PBE0 gives a Mg_Al-Ca_Al pair in Al1 N1 an association energy for (Ca_Al-Mg_Al)^+ formed from Ca_Al^+ + Mg_Al^0 (energy cost of separating the pair) of 0.44 eV, an association energy for (Ca_Al-Mg_Al)^0 formed from Ca_Al^0 + Mg_Al^0 (energy cost of separating the pair) of 0.54 eV, an association energy for (Ca_Al-Mg_Al)^- formed from Ca_Al^0 + Mg_Al^- (energy cost of separating the pair) of 0.30 eV and an association energy for (Ca_Al-Mg_Al)^2- formed from Ca_Al^- + Mg_Al^- (energy cost of separating the pair) of -0.60 eV.